Crystal; Space group; Theory; Result
Fe2ScTiO6; R3; r2SCAN+U; E_f -2.67 eV per atom
C4H3AgN2O; P2_1/c; r2SCAN+rVV10; "effective hole mass along a direction tilted 9° from the c axis 0.91 mₑ; hole mass along the b-axis 3.2 mₑ; m_h* (9° from a*) 4.6 mₑ"
LiAgCeBr6; P-31c; r2SCAN+rVV10; splitting of the top two valence bands 0.00 eV
Mg2MnAl3S8; R-3m; DFT-r2SCAN; "d ln M/d ln V 0.39; bulk modulus B 84.3 GPa"
La5PS4; I4/mmm; r2SCAN+rVV10; "CIELAB lightness L* 47; a* value 14; yellowness (b*) -9; CIELAB chroma 17"
MnTi2NbO8; Cmmm; r2SCAN+U; "occupation n_2p per O atom 4.9; VBM-referenced center of mass of the occupied O 2p partial DOS -3.45 eV"
Hf2VZn; P4/mmm; DFT-r2SCAN; "electric field gradient (EFG) V_zz at hafnium nuclei -0.64 ×10²¹ V/m²; hafnium electric field gradient (EFG) asymmetry parameter 0.00; Hf NQCC (absolute value) 51.9 MHz; highest pure quadrupole resonance frequency of hafnium 11.1 MHz; electric field gradient (EFG) V_zz at vanadium nuclei 2.68 ×10²¹ V/m²; vanadium electric field gradient (EFG) asymmetry parameter 0.00"
PuCoSn; P-62m; DFT-r2SCAN; magnetization M 1.49 μB/atom